Simulation summary

r2SCAN predicts that PtCuF4 (Immm, orthorhombic) (+1.5% [100] uniaxial strain) has a net magnetization of 0.11 μB/atom.
HISS gives V2Au (C2/m, monoclinic) ((100)-plane biaxial strain: +1%) a DOS within ~0.2 eV of E_F of 0.500 states/eV per atom, a ΔE vs. the undeformed cell of 2.348 meV atom⁻¹ and a direction-averaged in-plane stress σ_ip (positive for tension) of 2.722 GPa.
r2SCAN predicts that Hf3IrPdIn3 (P-6, hexagonal) ((11-20)-plane biaxial strain: -2%) has a cell volume per atom of 19.5 Å³ per atom.
AM05 predicts that MgLa3Ru (Pm-3m, cubic) ((001)-plane biaxial strain: +1%) has a calculated band gap of 0.00 eV.